{"formula": "the reaction CH3I* → CH3* + I* on Al-terminated Al3Ti(110)", "xc": "r²SCAN+rVV10//rev-vdW-DF2", "remark": "not checked against measurements", "reaction energy (each species adsorbed separately) [eV]": -1.35}
{"formula": "TaI5* + AlCl3* → AlCl3I* + TaI4* on Al3Ta(110) (Al termination)", "xc": "rev-vdW-DF2", "remark": "this method puts whole depositions too far uphill", "reaction energy (each species adsorbed separately) [eV]": -0.38}
{"formula": "surface reaction SiN(CH3)2_ads → N(CH3)2_ads + Si_ads on NiSi(111) terminated by both Ni and Si atoms", "xc": "optB88-vdW//rev-vdW-DF2", "remark": "not checked against measurements", "reaction energy (each species adsorbed separately) [eV]": -0.43}
{"formula": "SiH3N(CH3)2* → SiH2N(CH3)2* + H* on the Si-terminated NbSi2(10-12) surface", "xc": "rev-vdW-DF2", "remark": "not checked against measurements", "reaction energy (each species adsorbed separately) [eV]": -0.46}
{"formula": "the reaction SiH2Cl* → SiH2* + Cl* on Mo(321)", "xc": "r²SCAN+rVV10//rev-vdW-DF2", "remark": "not checked against measurements", "reaction energy (each species adsorbed separately) [eV]": -1.18}
{"formula": "CHNH2* → CNH2* + H* on the Si-terminated CoSi2(111) surface", "xc": "RPBE//rev-vdW-DF2", "remark": "not checked against measurements", "reaction energy (each species adsorbed separately) [eV]": -0.04}
{"formula": "Zr2Al2O7 (amorphous)", "case": "reaction Zr-O + H2O → Zr-OH + H-O of one molecule with one Zr-O bond, at one 2.06 Å bond picked as typical, with the attacked Zr bonded to 8 O, and the leaving O to 3 Zr at angles of 111° and 121° to the bond", "xc": "r²SCAN+rVV10", "remark": "this method missed its lab check on reaction energies; a learned potential made the glass; other bonds change too; the search is unsure in glasses with a metal; the attacked bond doesn't fully break", "reaction energy (from the free gas and the empty glass, negative if favourable) [eV]": 1.51}
{"formula": "the reaction Rh(EtCp)(CO)2* + O* → Rh(EtCp)(CO)* + CO2* on Rh(111)", "xc": "RPBE//rev-vdW-DF2", "remark": "this method puts whole depositions too far uphill", "reaction energy (each species adsorbed separately) [eV]": -0.15}
{"formula": "surface reaction BH3_ads → BH2_ads + H_ads on single-crystal Ru(10-15)", "xc": "rev-vdW-DF2", "remark": "not checked against measurements", "reaction energy (each species adsorbed separately) [eV]": -0.44}
{"formula": "the reaction CuF* → Cu* + F* on Cu(111)", "xc": "rev-vdW-DF2", "remark": "this method puts whole depositions too far uphill", "reaction energy (each species adsorbed separately) [eV]": 0.03}
{"formula": "a-SiO2 slab with 4.1 surface OH per nm²", "case": "reaction O-[C3H9Si]* + HfCp(NMe2)3 → O-Hf(C5H5)(NMe2)2* + [C3H9Si]NMe2 (HfCp(NMe2)3 = (cyclopentadienyl)tris(dimethylamido)hafnium) at a full inhibitor layer of (dimethylamino)trimethylsilane (bound by SiMe3(NMe2) + H* → SiC3H9* + C2H7N; 2.8 per nm²), 1.45 nm² cell", "xc": "r²SCAN+rVV10", "remark": "not checked against measurements; one patch of a glass that a learned potential made; the slab has a lower form", "reaction energy (from the separated reactants to the adsorbed products) [eV]": -0.21, "reaction energy (from the separated reactants to the separated products) [eV]": -0.15}
{"formula": "a-Si3N4 with 4.3 NH2/nm² and 4.3 NH/nm²", "case": "reaction N-H* + AlHMe2 → N-AlMe2* + H2 (AlHMe2 = hydridodimethylaluminium), 1.16 nm² cell", "xc": "optB88-vdW//r²SCAN+rVV10", "remark": "not checked against measurements; its edge-sharing tetrahedra may be unusually reactive; one patch of a glass that a learned potential made; the gaseous product is hardly bound there; the slab has a lower form", "reaction energy (from the separated reactants to the adsorbed products) [eV]": -1.27}
{"formula": "the reaction CH2C(CH)OH* → CH2COH* + CH* on Ir(111)", "xc": "rev-vdW-DF2", "remark": "not checked against measurements", "reaction energy (each species adsorbed separately) [eV]": -0.49}
{"formula": "MoCl5* + H* → MoCl4* + HCl* on Si-terminated Mo5Si3(110)", "xc": "optB88-vdW//rev-vdW-DF2", "remark": "this method puts whole depositions too far uphill; a bond is so stretched that an adsorbate may be little more than its pieces", "reaction energy (each species adsorbed separately) [eV]": 0.75}
{"formula": "bare Si(001)-2×1 surface", "case": "reaction N (adatom) + Si (top layer) → N (top layer) + Si (adatom) (an adatom's exchange into the top layer), 2.36 nm² cell", "xc": "rev-vdW-DF2//r²SCAN+rVV10", "remark": "not checked against measurements; a bare dimer is flat rather than buckled in some state", "reaction energy [eV]": 0.54, "reaction energy (to the product, at the best site found) [eV]": 0.25}
{"formula": "Langmuir–Hinshelwood reaction between Si3H8* and Cl* giving SiH3SiH2SiH2* and HCl* on Si-terminated TiSi(210) (axis convention b < c < a)", "xc": "rev-vdW-DF2", "remark": "not checked against measurements; an adsorbate has partly split", "reaction energy (each species adsorbed separately) [eV]": 0.90}
{"formula": "reaction MoO2Br2* + SiCl3* → MoO2Br* + SiBrCl3* on the Si-terminated tetragonal MoSi2(112) surface", "xc": "rev-vdW-DF2", "remark": "this method puts whole depositions too far uphill; the surface itself rearranges", "reaction energy (each species adsorbed separately) [eV]": 0.46}
{"formula": "H-covered 4H-SiC(000-1) with bilayer steps", "case": "reaction H* + H* → H2(g) (recombinative desorption) at two neighbouring atoms of a step's edge (Si-H and Si-H), 2.62 nm² cell", "xc": "HSE06-D3(BJ)//r²SCAN+rVV10", "remark": "not checked against measurements; a structure isn't fully relaxed; its electronic state is in doubt", "reaction energy (to the separated products) [eV]": 3.32, "desorption energy of the gaseous product [eV]": 0.07}
{"formula": "otherwise clean 1 ML Ge/Si(001)-(2×1)", "case": "reaction GeH2* → GeH* + H* (decomposition of an adsorbed fragment; the group's H moves to a surface Ge atom that is two bonds from its site) bridging the two atoms of one dimer (Ge and Ge), 2.36 nm² cell", "xc": "r²SCAN+rVV10", "remark": "not checked against measurements; a state with two lone dangling bonds may have a lower, spin-polarized form", "reaction energy [eV]": -0.08}
{"formula": "reaction CH2C* → CHC* + H* on Si-terminated ZrSi2(021) (axes c < a < b)", "xc": "rev-vdW-DF2", "remark": "not checked against measurements", "reaction energy (each species adsorbed separately) [eV]": -0.01}
{"formula": "*HN(CH3)2 → *N(CH3)2 + *H on the Al/Ir-terminated IrAl(110) facet", "xc": "rev-vdW-DF2", "remark": "not checked against measurements", "reaction energy (each species adsorbed separately) [eV]": 0.04}
{"formula": "Ni(CH2CHCH2)2(ads) → Ni(CH2CHCH2)(ads) + CH2CHCH2(ads) on NiSi2(111) with Si termination", "xc": "optB88-vdW//rev-vdW-DF2", "remark": "this method puts whole depositions too far uphill", "reaction energy (each species adsorbed separately) [eV]": -0.49}
{"formula": "Al3O3N (amorphous)", "case": "reaction Al-O + H2O → Al-OH + H-O of one molecule with one Al-O bond, lowest found in a search over such bonds", "xc": "rev-vdW-DF2 on r²SCAN+rVV10 geometries", "remark": "the same calculation in r2SCAN+rVV10 missed its lab check on reaction energies; a learned potential made the glass; the search is unsure in glasses with a metal", "reaction energy (from the free gas and the empty glass, negative if favourable) [eV]": -0.65}
{"formula": "reaction AlH* → Al* + H* on Al-terminated γ-TiAl(110)", "xc": "r²SCAN+rVV10//rev-vdW-DF2", "remark": "this method puts whole depositions too far uphill; the slab's lower magnetic state isn't used", "reaction energy (each species adsorbed separately) [eV]": 0.21}